DD-PBE0 on HSE06 geometries predicts that the complex formed by a gallium substitutional on hafnium and a nitrogen substitutional on oxygen in ordered Hf$_{0.5}$Zr$_{0.5}$O$_{2}$ (Pc) (polar orthorhombic phase, Hf and Zr in alternate (001) planes, charge +1, spin 1/2, on the O site with 2 Hf and 1 Zr at a mean 2.11 Å, about C1 symmetry, nucleus: O with 2 Zr at 1.97 to 2.04 Å, 2.79 Å from the atom with the most spin) has an isotropic ¹⁷O HFCC of -5.45 MHz, an anisotropic part b of the ¹⁷O hyperfine interaction (A∥ = a$_{iso}$ + 2b) of -3.24 MHz, a quadrupolar coupling constant χ of oxygen-17 of -1.07 MHz and a site spin magnetisation (Voronoi-cell integration) of 0.018 electrons.
harmonic transition-state theory on rev-vdW-DF2 gives the reaction Ru(tmm)(CO)3* → Ru(CH2C(CH)CH2)(CO)3* + H* on Ru(10-15) precovered with 8.9 NH per nm² (1.69 nm² cell, tmm: trimethylenemethane) (remark: this method missed its lab check on clean surfaces' barriers; may be too fast, as any rise to the separated fragments isn't counted) a decadic logarithm of the forward rate coefficient in s⁻¹ at 200 °C of 2.5, a decadic logarithm of the forward rate coefficient in s⁻¹ at 300 °C of 4.3, a decadic logarithm of the forward rate coefficient in s⁻¹ at 400 °C of 5.6 and a log10 γ (reaction probability per gas-phase collision with the surface, no blocking by the layer, 300 °C) of 0.0.
ωB97M-V/SMD//B3LYP-D4 with no outer waters predicts that the aqueous equilibrium [Ru(H2O)6]²⁺ + Br⁻ ⇌ [RuBr(H2O)5]⁺ + H2O (remark: this method missed its lab check; the method's mean absolute error on like measurements is 9.3 log units) has a log₁₀ K$_{bind}$ (25 °C) of 8.3 and a ΔG°_rxn(25 °C) of -47.3 kJ mol⁻¹.
optB88-vdW//rev-vdW-DF2 gives MoCp2Cl2 adsorbed on Mo(110) precovered with 11.4 H per nm² (1.75 nm² cell) (remark: the same calculation in rev-vdW-DF2 missed its lab check on clean surfaces; an adsorbed state may be short-lived) an E$_{ad}$ (negative = bound) of -2.38 eV.